Calculated properties

BaCu14O8 (space group F222, #22) | r2SCAN+U | formation enthalpy: -0.77 eV atom⁻¹
Ni3PdZn4 (space group P4/mmm) | r2SCAN | formation enthalpy: -0.33 eV atom⁻¹
Li3Nb7Pd2 (space group P4/mmm, #123) | r2SCAN | formation enthalpy: -0.13 eV atom⁻¹
CaBe2P2 (space group P-3m1, #164) | r2SCAN | formation enthalpy: -0.86 eV atom⁻¹